Calculated properties

Compound; Case; Method; Remark; Result
the reaction H2* → 2 H* on Mo(110) precovered with 1.7 PhMe per nm²; 1.75 nm² cell; harmonic transition-state theory on RPBE//rev-vdW-DF2; the search may have missed a lower arrangement of the layer; "log10 of the forward rate constant in s⁻¹ (200 °C) 13.0; log10 of the forward rate constant in s⁻¹ (300 °C) 13.0; log10 of the forward rate constant in s⁻¹ (400 °C) 13.0; log10 of the backward rate constant in s⁻¹ (300 °C, per site at unit coverages) 3.3; log10 of the reaction probability per collision from the gas (300 °C, if the layer doesn't block it) -0.6"
reaction Rh(EtCp)(CO)2* → Rh(CO)2* + (EtCp)* on Rh(111) precovered with 1.3 (EtCp) per nm²; cell cross-section 1.57 nm^2; harmonic transition-state theory on rev-vdW-DF2; "this method missed its lab check on clean surfaces' barriers; only an estimate, as no saddle converged; may be too fast, as any rise to the separated fragments isn't counted"; "log10 of the forward rate constant in s⁻¹ (200 °C) 2.7; log10 of the forward rate constant in s⁻¹ (300 °C) 4.4; log10 of the forward rate constant in s⁻¹ (400 °C) 5.6; log10 of the reaction probability per collision from the gas (300 °C, if the layer doesn't block it) 0.0"